Calculated properties

crystal  space group  case  functional  remark  result  observed
HgSn4SeTe4  I4mm  -  PET-OMAD-S (machine-learned potential)  -  volume per atom 29.2 A^3/atom  -
Ir2Si  Fm-3m  -  r2SCAN meta-GGA  without LO-TO splitting  maximum zone-center phonon frequency (no LO-TO splitting) 386 cm⁻¹  -
MoRuP  P-62m  -  PBEsol+DMFT  -  largest long-lived d-shell local moment in the paramagnetic state 0.274 μ_B; maximum equal-time d-shell moment 1.795 μ_B; quasiparticle mass renormalization 1.222  -
B20 cobalt monogermanide  -  -  DFT (PBEsol)  -  volume per atom 11.9 A^3/atom  -
Zn2GeSiN4  I-42m  -  DFT (PBEsol)  -  me* 0.25 m₀  -
silver aluminum selenide  P42/m  -  r2SCAN+D3(BJ)  -  calculated Eg^dir 3.111 eV  AgAlSe2 (chalcopyrite, I-42d): band gap = 2.55 eV
TaTiPd2Cu2Al2  P-4m2  -  r2SCAN meta-GGA  -  E_form -0.44 eV/atom  -
RbSe3Br  R3m  -  MACE-MPA-0 (machine-learned potential)  -  volume per atom 35.4 A^3/atom  -
TiNbZn2  P4/mmm  -  HSE06 hybrid DFT  -  θD^el 412.7 K  -
Al2NP  P3m1  -  DFT-LDA  -  G_VRH 55.89 GPa; modulus of elasticity (Hill average) 145.4 GPa; C11 196.8 GPa; C12 73.07 GPa; C13 81.26 GPa; C33 238.7 GPa  -
Ti4N4At3Br  Fmm2  on the lattice of Hf4N4At3Br  r2SCAN+D3(BJ)  -  lowest zone-center optical phonon frequency (negative if imaginary) 37.59 cm⁻¹  -
Ti3Nb3C4N2  P4mm  -  PET-OMAD-S (machine-learned potential)  -  C44 120.3 GPa; ν (Hill average) 0.258; longitudinal acoustic velocity (polycrystalline average) 8.421 km s⁻¹; isotropic aggregate VS 4.810 km s⁻¹; θD^el 730.6 K  -